First-principles data

* WMn2B4 in Immm, pair: Mn W: PET-OMATPES, in a cluster expansion on structures that the potential relaxed and DFT didn't (remark: or higher) complete disordering temperature (MLIP-based cluster expansion) 4000 K
* BaAg3Al2 in Cmcm, No. 63, pair: Ag Al: PET-MAD, in a cluster expansion on structures that the potential relaxed and DFT didn't (remark: or higher) complete disordering temperature (MLIP-based cluster expansion) 4000 K